Computed values

When Sc2GeSe4 in P1, no. 1 (P1 order with 61% unlike pairs) is calculated with DFT (r2SCAN), the hole mass (harmonic mean over directions) is 0.706 m_e and the energy relative to the C2/m order is 4.182 meV/atom. When URb2Br6 in Fm-3m, no. 225 (+3% biaxial strain in the (001) plane) is calculated with PBEsol+SOC, the net magnetic moment is 0.18 μB per atom. When SnZnNa2SSe3 in Cm, no. 8 is calculated with DFT (PBEsol), the volume is 24.8 Å³ per atom. We ran PET-MAD-S 1.6 (machine-learned potential) on Bi3Ca3As2PS3 in Cm, no. 8 and found that its shear modulus (Hill average) is 30.04 GPa, its Young's modulus (Hill average) is 74.91 GPa, its Poisson's ratio (Hill average) is 0.247, its longitudinal speed of sound in a polycrystal is 4.030 km/s, its transverse speed of sound in a polycrystal is 2.337 km/s and its elastic Debye temperature is 261.4 K. When Co3Si in P6_3/mmc, no. 194 (+3% uniaxial strain along [1-100], other dimensions held) is calculated with DFT (PBEsol), the density of states within about 0.2 eV of the Fermi level is 1.209 states/eV per atom, the energy relative to the unstrained cell is 12.51 meV/atom and the uniaxial stress, positive in tension is 12.52 GPa. We ran DFT (r2SCAN) on GaAgTeS in I2_12_12_1, no. 24 (remark: doubtful) and found that its hole mass (harmonic mean over directions) is 0.586 m_e. We ran MS0 on BaRh3Sn2 in P6/mmm (-3% biaxial strain in the (11-20) plane) (remark: doubtful) and found that its density of states within about 0.2 eV of the Fermi level is 0.288 states/eV per atom. We ran SOGGA11-X on Sb2O3 in P6_3mc, no. 186 (at 8 GPa) and found that its calculated band gap is 3.03 eV. In experiments on Sb2O3 (senarmontite, Fd-3m) at ambient pressure, the band gap is 4.2 eV. When CuCo2Al3 in I4/mmm is calculated with DFT-LDA, the volume is 11.5 Å³ per atom. We ran hybrid DFT (HSE06) on Ni2Pt4CoMnFe4 in P4mm, no. 99 (remark: doubtful: the cell isn't fully relaxed) and found that its density of states within about 0.4 eV of the Fermi level is 0.381 states/eV per atom, its spin polarisation near the Fermi level is -46.30 % and its largest spin moment on one atom is 4.259 μB. When WAs2 in I4/mcm, no. 140 is calculated with SevenNet-l3i5 (machine-learned potential), the lowest optical phonon at the zone centre (negative if imaginary) is 61.31 cm⁻¹. We ran PET-OMAD-S (machine-learned potential) on PbY4PTe2 in Imma, no. 74 and found that its bulk modulus is 71 GPa. We ran DFT (r2SCAN) on Cs2AuBi in Cmcm (+1.5% biaxial strain in the (100) plane) and found that its calculated band gap is 1.05 eV. We ran hybrid DFT (HSE06) on Mn4NbTi3 in Fmmm, no. 69 (remark: doubtful: it includes the strain energy of another functional's geometry) and found that its formation energy is 0.56 eV per atom. When In3NAs2 in P3m1, no. 156 is calculated with PET-OMat-S (machine-learned potential), the formation energy is 0.05 eV per atom. When Al3TaTi2 in Cmmm, no. 65 is calculated with SOGGA11, the reflectance at 589 nm is 51.60 %, the refractive index at 589 nm is 3.052, the extinction coefficient at 589 nm is 2.967, the refractive index at 193 nm is 1.509 and the extinction coefficient at 193 nm is 2.947. When layered hexagonal MoMgN2 (+3% biaxial strain in the (0001) plane) is calculated with DFT (PBEsol), the strain normal to the (0001) plane is -0.971 %. We ran DFT (r2SCAN) on LaLuPBi in R3m, no. 160 and found that its volume is 28.4 Å³ per atom. When B2 MnNi is calculated with OFR2, the calculated band gap is 0.00 eV. In experiments on MnNi (L1_0, P4/mmm), the band gap is 0 eV (a metal, no gap). When GaAlNp in P6/mmm, no. 191 (+2.4% biaxial strain in the (0001) plane) is calculated with PET-OMat-S (machine-learned potential), the energy relative to the unstrained cell is 9.892 meV/atom and the mean in-plane stress, positive in tension is 3.404 GPa. When Ta2CrGe3C6 in P3m1 (on the lattice of Ta2TiGe3C6) is calculated with DFT (r2SCAN), the density of states within about 0.4 eV of the Fermi level is 0.257 states/eV per atom, the spin polarisation near the Fermi level is 2.34 %, the shear modulus (Hill average) is 94.20 GPa, the Young's modulus (Hill average) is 237.7 GPa, the elastic constant C11 is 336.3 GPa and the elastic constant C12 is 90.91 GPa. We ran DFT (PBEsol) on Sc2O3 in P6_3mc, no. 186 (at 12 GPa) and found that its onset of strong absorption (10 per μm) is 2.410 eV, its reflectance at 589 nm is 21.11 %, its refractive index at 589 nm is 2.676, its extinction coefficient at 589 nm is 0.231, its refractive index at 193 nm is 2.740 and its extinction coefficient at 193 nm is 1.571. When Sc2O3 (cubic, Ia-3) at ambient pressure is measured, the refractive index is 1.9943 (at 589 nm). When FeAgCo4 in Pmm2, no. 25 is calculated with DFT (PBEsol), the lowest optical phonon at the zone centre (negative if imaginary) is 82.15 cm⁻¹. When SnH4 in C2/c, no. 15 is calculated with rev-vdW-DF2, the volume is 15.4 Å³ per atom.